DFT results

| Compound | Space group | Method | Remark | Result |
|---|---|---|---|---|
| BaS4SrTi | P2_1/m | MACE-MPA-0 (machine-learned potential) | without LO-TO splitting | highest phonon wavenumber at q = 0 (without LO–TO splitting) 462 cm^-1 |
| SSe2TeZn4 | P-4m2 | DFT-HSE06 | - | theoretical energy band gap 2.07 eV |